DFT results

We ran PBEsol+D3(BJ) on BaCdC₂O₆ [R3̄m, No. 166] and found that its electron effective mass is 0.64 electron masses.

We ran GGA-PBEsol on a 2D sheet of W₂Mo₂S₅Se₃ (+3.6% in-plane uniaxial strain perpendicular to the shortest lattice vector) and found that its electron effective mass is 0.38 electron masses.

We ran r²SCAN+rVV10 on GeSi₇C₈ [P3m1, No. 156] (uniaxial strain ε = -1% along [0001]) and found that its electron effective mass is 0.35 electron masses.

We ran PBE+U on Cd2SnMgO4 [Pmm2] and found that its electron effective mass is 0.62 electron masses.

In the lab, SiO2 (amorphous) shows an electron mass of 0.5 m_e (film, tunnelling effective mass, thermally grown thin oxide, Fowler-Nordheim tunnelling). When SiO2 [Cc] (+3% uniaxial strain along [010]) is calculated with RPBE, the electron effective mass is 0.57 electron masses.

When KFeHf₂O₆ [Amm2, No. 38] is calculated with GGA-PBEsol (remark: not the ground state; doubtful), the electron effective mass is 4.30 electron masses.

We ran r²SCAN on TiSi₂GeO₈ [P1̄, No. 2] (under an applied pressure of 12 GPa) (remark: doubtful) and found that its electron effective mass is 2.29 electron masses.

Experimentally, unstrained WO3 (P21/c) has an electron mass of 0.9 m_e (298 K, approximate value). We ran PBE+SOC on tetragonal WO₃ [P4/nmm, No. 129] (-1.5% equibiaxial strain in (100)) and found that its electron effective mass is 0.24 electron masses.

When brucite MgH₂O₂ is calculated with revTPSS, the electron effective mass is 0.43 electron masses.

We ran mBJ on Ge₃N₂O₃ [Cmc2₁, No. 36] and found that its electron effective mass is 0.29 electron masses.

When unstrained AgCl (Fm-3m) is measured, the electron mass is 0.41 m_e (polaron). When rock-salt AgCl (+1.6% equibiaxial strain in (111)) is calculated with WC+SOC, the electron effective mass is 0.25 electron masses.

We ran r²SCAN on Hf₃ZrO₈ [P1, No. 1] and found that its electron effective mass is 1.55 electron masses.

When CuAu-ordered GaAlAs₂ (-1.5% biaxial strain in (001), no Poisson relaxation) is calculated with GGA-PBE (remark: doubtful), the electron effective mass is 0.08 electron masses.

When a 2D sheet of GeSe is calculated with GGA-PBEsol (remark: doubtful), the electron effective mass is 0.20 electron masses.

When In₂AlN₃ [Cmc2₁, No. 36] (-0.8% equibiaxial strain in (100)) is calculated with GGA-PBE, the electron effective mass is 0.12 electron masses.

We ran LDA on InAlGa2O6 [Cm] and found that its electron effective mass is 0.25 electron masses.

We ran r²SCAN on Sr3AlAs3 [Cmce] and found that its electron effective mass is 0.55 electron masses.

We ran r²SCAN+rVV10 on ScSbSe₂Te [R3m, No. 160] and found that its electron effective mass is 1.30 electron masses.

We ran GLLB-SC on HfTiO₄ [P4̄m2, No. 115] (under an applied pressure of 9 GPa) (remark: doubtful) and found that its electron effective mass is 1.50 electron masses.

When Al4N3F3 [C2] is calculated with r²SCAN, the electron effective mass is 0.38 electron masses.

We ran GGA-PBE on cubic perovskite PbSnO₃ and found that its electron effective mass is 0.23 electron masses.

When Ga₄Cl₇ [R3̄m, No. 166] (under an applied pressure of 4 GPa) is calculated with r²SCAN, the electron effective mass is 0.58 electron masses.

When MgCdZn₃O₅ [R3m, No. 160] is calculated with LDA, the electron effective mass is 0.12 electron masses.

When a 2D sheet of ZrSSe is calculated with GGA-PBE, the electron effective mass is 0.41 electron masses.

We ran GGA-PBEsol on YSc₂Ga₂N₅ [R3̄m, No. 166] and found that its electron effective mass is 0.40 electron masses.

When Pb₃S₂Se [P3̄m1, No. 164] is calculated with r²SCAN (remark: doubtful), the electron effective mass is 0.16 electron masses.

When monoclinic HfO₂ (+0.75% equibiaxial strain in (001)) is calculated with GGA-PBEsol, the electron effective mass is 1.30 electron masses.

When CaTi2SnO6 [Fm-3m] is calculated with GGA-PBE, the electron effective mass is 0.60 electron masses.

When GeSn₅N₈ [I4̄, No. 82] is calculated with GGA-PBE (remark: doubtful: the gap is so narrow that the bands may be inverted), the electron effective mass is 0.11 electron masses.

We ran optB88-vdW on AlIn₃P₄ [P4̄3m, No. 215] (uniaxial strain ε = +1% along [110]) and found that its electron effective mass is 0.10 electron masses.

When CdMnSe₂ [Cm, No. 8] is calculated with revTPSS, the electron effective mass is 0.18 electron masses.

We ran GGA-PBEsol on HfZrO4 [Pmmn] (-0.8% uniaxial strain along [100]) and found that its electron effective mass is 0.90 electron masses.